* Na3NbSe4 in I-43m: DFT-r2SCAN frequency of the lowest Γ-point optical mode (negative values denote imaginary frequencies) 61.45 cm^-1, ⟨ε∞⟩ 5.598, static refractive index n(0) averaged over directions 2.366, birefringence n∥ − n⊥ relative to the optic axis 0.000
* gallium(II) selenide, two-dimensional structure, +4% in-plane biaxial strain: DFT-HSE06 EA 4.08 eV
* GaAl3PAs3 in R3m, +2% equibiaxial strain in (0001), other strain components zero: DFT-PBE calculated lowest direct band-gap energy E_dir 1.012 eV
* SnZnS2 in P-6m2, at 1 gigapascals: rev-vdW-DF2 (remark: doubtful: the gap is so narrow that the bands may be inverted) electron band mass 0.50 m_0